Computed values

[DFT-LDA] BiInRh (F-43m, No. 216), (110) slab, 6.8 Å thick layer (remark: doubtful: it includes the strain energy of another functional's geometry): surface energy = 0.98 J/m²
[PET-OMat-S (machine-learned potential)] GeNi5 (Cmmm, No. 65), (010) slab, 20.7 Å thick layer: surface energy = 2.41 J/m²
[PET-OMat-S (machine-learned potential)] AlCuPtTi (F-43m, No. 216), (110) slab, 4.3 Å thick layer: surface energy = 1.58 J/m²
[MACE-MPA-0 (machine-learned potential)] Cl3K (P-1, No. 2), (001) slab, 22.8 Å thick layer: surface energy = 0.01 J/m²
[HSE] Au2Ag (I4/mmm), (001) surface, 6.1 Å film (remark: doubtful: it includes the strain energy of another functional's geometry): surface energy = 0.88 J/m²
[MACE-MPA-0 (machine-learned potential)] AsAu2PSr2 (P-6m2, No. 187), (11-20) slab, 8.8 Å thick layer: surface energy = 0.76 J/m²
[MACE-MPA-0 (machine-learned potential)] GeO2 (Pna21), (010) surface, 7.2 Å film: surface energy = 1.32 J/m²
[DFT-LDA] Pd8Cu3 (C2/m), (100) surface, 8.3 Å film (remark: doubtful: it includes the strain energy of another functional's geometry): surface energy = 2.22 J/m²